[GGA-PBEsol] Si segregated to the Σ11 (332)[11̄0] symmetric tilt GB in face-centred cubic Cu, 0.83 solute atoms per nm² (remark: the same calculation in r2SCAN missed its lab check): strongest-binding-site segregation energy, relative to the most stable site in bulk Cu (negative if bound) = -0.21 eV
[r2SCAN+rVV10] Ag diffusion along the coincidence interface of Cu(111) with two sheets of graphene, matched at 12:13 surface cells, rotated by 16.1°, graphene strained by -1.5% and -1.5% (remark: the same calculation in r2SCAN missed its lab check; an idealized interface): segregation energy, E_seg, with respect to the most stable bulk site in Cu (negative for attraction) = -0.55 eV
[r²SCAN] lateral Ag diffusion within the coincidence-lattice interface of Cu(111) on N-terminated TiN(111), matched at 4:3 surface cells, rotated by 30°, TiN strained by -2.4% and -2.4% (remark: this method missed its lab check; an idealized interface): segregation energy, E_seg, with respect to the most stable bulk site in Cu (negative for attraction) = -0.01 eV